a zero-bias MIM junction of FE Hf₀.₅Zr₀.₅O₂(001) (Pca2_1) with Mo(110) on both sides (8 cation planes thick, ordered alloy, bcc Mo strained to fit the film, abrupt single-domain model, polarization counted from cubic fluorite, with Mo in place of all the outermost cations and 1 O added for each outermost cation at its top interface, polarized toward the top interface, at the interface that the polarization points away from) was studied in r2SCAN+rVV10 (remark: not checked against measurements), where its areal density of O(film)–Mo(electrode) contacts equals 18.9 per nm², its minimum distance between O in the film and Mo in the electrode equals 2.06 Å, its avg. contact length, film O to electrode Mo equals 2.18 Å, its areal density of Hf(film)–Mo(electrode) contacts equals 12.6 per nm², its minimum distance between Hf in the film and Mo in the electrode equals 2.96 Å and its avg. contact length, film Hf to electrode Mo equals 3.43 Å.